When the gas-phase reaction AlMe2(OiPr) → AlMe2(OH) + propene is calculated with PBE0-D3(BJ) (remark: not checked against measurements), the one-step enthalpy of the transition state relative to the reactants at 298 K is 257.6 kJ/mol and the single-step entropy of the transition state relative to the reactants at 298 K and 1 bar is 5 J/(mol K). When the gas-phase ligand exchange Si(CH3)3(N(CH3)2) + Si2H6 → SiH(CH3)3 + CH3N(CH3)SiH2SiH3 is calculated with PBE0-D3(BJ)//ωB97X-D3(BJ) (remark: not checked against measurements), the enthalpy of the singlet transition state relative to the separated reactants at 298 K is 108.1 kJ/mol.